Calculated properties

orthorhombic Ti5Sb3 (Pnma) / a learned potential, on slabs that it relaxed and DFT didn't / mean surface energy of the equilibrium shape, from slabs that a learned potential relaxed and DFT didn't 1.435 J/m² / share of the equilibrium shape on its main form of face, from slabs that a learned potential relaxed and DFT didn't 25 % / flatness of the equilibrium shape, from slabs that a learned potential relaxed and DFT didn't 1.13 / elongation of the equilibrium shape, from slabs that a learned potential relaxed and DFT didn't 1.05 / sphericity of the equilibrium shape, from slabs that a learned potential relaxed and DFT didn't 0.95
scheelite-type gadolinium arsenate / a learned potential, on slabs that it relaxed and DFT didn't / mean surface energy of the equilibrium shape, from slabs that a learned potential relaxed and DFT didn't 1.32 J/m² / share of the equilibrium shape on its main form of face, from slabs that a learned potential relaxed and DFT didn't 43 % / flatness of the equilibrium shape, from slabs that a learned potential relaxed and DFT didn't 1.28 / elongation of the equilibrium shape, from slabs that a learned potential relaxed and DFT didn't 1 / sphericity of the equilibrium shape, from slabs that a learned potential relaxed and DFT didn't 0.922